Computed values

Task: estimate the r2SCAN result for rhombohedral Co2BiSbO6 [R-3] (FM spin arrangement).
Answer: atomic volume 13.1 Å3/atom

Q: What does r2SCAN give for tetragonal NbCrPt6 [P4/mmm]?
A: The atomic volume is 15.3 Å3/atom.

Task: estimate the HSE06 result for Ruddlesden-Popper Sr2SnO4 [I4/mmm].
Answer: atomic volume 14.8 Å3/atom

Task: estimate the PBEsol result for Mg2Sn2SbPAs2 [P1].
Answer: atomic volume 28.3 Å3/atom